Calculations on a Li-for-Be substitution in orthorhombic Be2S3Zn (Fdd2) (at (0, 0, 0.5) on Wyckoff site 8a, growth optimized to form this defect) with r2SCAN with HSE06 band edges (remark: further charges may be stable) yield a formation energy with Fermi level at valence band top (charge +1) of 1.52 eV, a formation energy with Fermi level at valence band top (charge 0) of 1.33 eV and a formation energy with Fermi level at valence band top (charge -1) of 1.79 eV. Calculations on a F-for-O substitution in orthorhombic ordered W0.5Mo0.5O3 (Amm2) (Wyckoff 4d, x = 0, y = 0.25, z = 0.8, most favourable chemical potentials for this defect) with r2SCAN with HSE06 band edges (remark: further charges may be stable) yield a formation energy with Fermi level at valence band top (charge +1) of -2.33 eV and a formation energy with Fermi level at valence band top (charge 0) of 0.39 eV. With r2SCAN with HSE06 band edges, we obtain for a F-for-O substitution in rhombohedral O6Pb2TiZr (R3m) (Wyckoff position 9b at (0.17, 0.83, 0.29), most favourable chemical potential limit for the defect) (remark: further charges may be stable) a formation energy with Fermi level at valence band top (charge +1) of -2.00 eV and a formation energy with Fermi level at valence band top (charge 0) of 1.26 eV. Calculations on a Fe-site vacancy in marcasite FeS2 (Pnnm) (at the chemical potential limit most favorable to the defect) with r2SCAN with HSE06 band edges (remark: further charges may be stable) yield a formation energy with Fermi level at valence band top (charge +2) of 0.28 eV, a formation energy with Fermi level at valence band top (charge +1) of 0.70 eV, a formation energy with Fermi level at valence band top (charge 0) of 1.31 eV, a formation energy with Fermi level at valence band top (charge -1) of 2.31 eV and a formation energy with Fermi level at valence band top (charge -2) of 3.46 eV.